DFT results

Task: estimate the r²SCAN result for Mn3Fe [P4/mmm].
Answer: minimum manganese–iron bond distance d_min 2.63 Å and minimum Mn–Mn interatomic distance 2.69 Å

Task: estimate the r2SCAN+rVV10 result for KMnScTe3 [Cmcm].
Answer: minimum manganese–tellurium bond distance d_min 2.66 Å, minimum scandium–tellurium bond distance d_min 2.96 Å and minimum potassium–tellurium bond distance d_min 3.52 Å

Task: estimate the r2SCAN+rVV10 result for Ca3Rh2Bi3 [Cmcm].
Answer: minimum rhodium–bismuth bond distance d_min 2.68 Å, minimum calcium–rhodium bond distance d_min 3.20 Å and minimum calcium–bismuth bond distance d_min 3.25 Å

Q: What does r²SCAN give for Nb2NiPd [P4/mmm]?
A: The minimum Nb–Nb interatomic distance is 2.75 Å and the minimum nickel–palladium bond distance d_min is 2.75 Å.

Q: What does r2SCAN+rVV10 give for CsAgGa2I8 [P-3]?
A: The minimum gallium–iodine bond distance d_min is 2.55 Å, the minimum silver–iodine bond distance d_min is 3.02 Å and the minimum cesium–iodine bond distance d_min is 4.17 Å.

Q: What does r2SCAN+rVV10 give for diphosphorus trisulfide (P2S3) [P2_1/c]?
A: The minimum phosphorus–sulfur bond distance d_min is 2.12 Å.

Q: What does r2SCAN+rVV10 give for GaPTeS3 [P1]?
A: The minimum phosphorus–sulfur bond distance d_min is 2.05 Å, the minimum gallium–sulfur bond distance d_min is 2.30 Å and the minimum phosphorus–tellurium bond distance d_min is 2.45 Å.

Task: estimate the r²SCAN result for Ca2Fe2Co3C4 [Fmmm].
Answer: minimum iron–carbon bond distance d_min 1.90 Å, minimum cobalt–carbon bond distance d_min 1.99 Å and minimum calcium–carbon bond distance d_min 2.65 Å

Task: estimate the r2SCAN+rVV10 result for Tl5AuCl8 [I-4].
Answer: minimum gold–chlorine bond distance d_min 2.31 Å and minimum thallium–chlorine bond distance d_min 2.93 Å

Q: What does r2SCAN+rVV10 give for Rb4PbP2Se8 [Ibam]?
A: The minimum phosphorus–selenium bond distance d_min is 2.20 Å, the minimum lead–selenium bond distance d_min is 3.19 Å and the minimum rubidium–selenium bond distance d_min is 3.31 Å.

Task: estimate the r2SCAN+U+rVV10 result for Cs2GaTiI6 [Immm].
Answer: minimum titanium–iodine bond distance d_min 2.82 Å, minimum gallium–iodine bond distance d_min 3.08 Å and minimum cesium–iodine bond distance d_min 4.17 Å

Q: What does r2SCAN+rVV10 give for RbCuUSe3 [Cmcm]?
A: The minimum copper–selenium bond distance d_min is 2.42 Å, the minimum uranium–selenium bond distance d_min is 2.82 Å and the minimum rubidium–selenium bond distance d_min is 3.41 Å.